Simulation summary

Mn3SnO (manganese tin oxide) (space group P-4m2)
functional: hybrid DFT (HSE06)
calculated bandgap energy: 0.0 eV

ordered HgTe0.75Se0.25 (space group P-43m)
functional: PET-OMat-S+D3(BJ) (machine-learned potential)
V/N: 34 Å³/atom

Sb4AlGaN6 (space group Cm)
functional: LAK
calculated bandgap energy: 1.5 eV

ordered Sn0.2Si0.8C (space group P3m1)
functional: r2SCAN+D3(BJ)
hole effective mass (harmonic mean over directions): 0.603 mₑ

Pb2 Se3 Te1 Zn2 (space group Pm), using the Cd2Zn2Se3Te cell parameters
functional: hybrid DFT (HSE06)
remark: doubtful: the step to a band edge, which was taken from another method's bands, may not hold here
calculated direct band gap: 0.702 eV

PbFe2TiO6 (lead iron titanium oxide) (space group R3), biaxial ε∥ = -0.5%, (0001) plane
functional: SevenNet-l3i5 (machine-learned potential)
V/N: 12 Å³/atom

ordered Sn0.25Ge0.75O2 (space group Cmmm), -4.5% [001] uniaxial strain
functional: PBEsol+D3
hole effective mass (harmonic mean over directions): 1.423 mₑ

HgAu2N (mercury gold nitride) (space group P4/mmm)
functional: DFT (PBEsol)
remark: without LO-TO splitting
highest phonon wavenumber at q = 0 (without LO–TO splitting): 497 cm⁻¹